Compound	Symmetry	System	Method	Remark	Result
reaction MoCp(CO)(NO)* → MoCp(CO)* + NO* on Mo(321)	-	-	RPBE//rev-vdW-DF2	the barrier may be far too high, as the path may not begin at the reactant's lowest pose	forward activation barrier from the adsorbed reactant 0.47 eV
hafnium(IV) oxide (HfO2)	P2_1/c	monoclinic baddeleyite phase, a < b < c, β = 100°, strained along the (010) normal, all other strain components zero	DFT (r2SCAN)	-	bond distance r_Hf–O (bond with the largest elongation, ε_tensile = 9%) 2.603 Å; bond distance r_Hf–O (bond with the largest elongation, ε_tensile = 9.8%) 2.684 Å; bond distance r_Hf–O (bond with the largest elongation, ε_tensile = 10.5%) 2.764 Å; bond distance r_Hf–O (bond with the largest elongation, ε_tensile = 12%) 2.928 Å
XeF2 on hydroxylated hexagonal La2O3(0001) at 10.0 OH nm⁻²	-	coverage 0.83 per nm², reacted: split into Xe (unbound) and 2 × F (on La), 2 Xe-F bonds opened	RPBE-D3//r2SCAN+rVV10	not checked against measurements; one of several forms of this termination; the surface is metastable, as it has a lower form; other products may be lower	reactive chemisorption energy, gas-phase reference (negative = exothermic) -4.03 eV
the gas-phase reaction ZrCl3(OtBu) → ZrCl3 + OtBu	-	-	a collision-limit estimate on ωB97M(2)//PBE0-D3(BJ)	not checked against measurements	upper-limit estimate of log10(k_∞ / s⁻¹) at T = 200 °C -36.9; upper-limit estimate of log10(k_∞ / s⁻¹) at T = 300 °C -27.2; upper-limit estimate of log10(k_∞ / s⁻¹) at T = 400 °C -20.3